Computed values

crystal  space group  system  functional  remark  result
rhombohedral Al2 Ge3 Zr5  #166  -  DFT (LDA)  -  average DOS within approximately ±0.2 eV of the Fermi level 0.544 states/eV per atom
BaSBr  C2/m  -  DFT-HSE06  -  average Br-site bond length (4 nearest neighbors) 3.257 Å
tetragonal O6 Pt1 Ta2  #136  -  DFT-PBEsol  -  ΔH<sub>f</sub> -2.1 eV per atom
Ni5Ge  C2/m  -  DFT-r2SCAN  -  d<sub>avg</sub> (Ni site to first-shell neighbours) 2.501 Å
rhombohedral Ni3 Pd3 Pt2  #160  spins ferromagnetic  DFT-PBEsol  -  ΔH<sub>f</sub> 0.0 eV per atom
rhombohedral Mg1 O8 Pd4  #166  +2.4% shear strain between [11-20] and [1-100]  DFT-r2SCAN  -  total energy per atom referenced to zero strain -16.81 meV/atom; shear stress -3.350 GPa
Co2Pd3Ni3  Pmmm  -  DFT-PBEsol  -  net spin moment 0.9 μB/atom
CaPd4O8  R-3m  -3% biaxial strain in the (0001) plane  DFT (LDA)  -  volume per atom 13 Å^3/atom
tetragonal oxygen  #139  -  BEEF-vdW  -  volume per atom 12 Å^3/atom
rhombohedral Ba2 Cl1 N1  #166  -  DFT-r2SCAN  -  lowest zone-center optical phonon frequency (negative if imaginary) 65.69 cm⁻¹
γ-nickel orthosilicate  -  +3% biaxial strain in the (001) plane  PBEsol+SOC  -  net spin moment 0.6 μB/atom
WMo2Se6  P-6m2  -3% biaxial strain in the (0001) plane  GFN1-xTB (tight binding)  doubtful: it relaxed to a cell whose proportions differ from the given one's by over 8%  m<sub>e</sub>* 0.71 m_e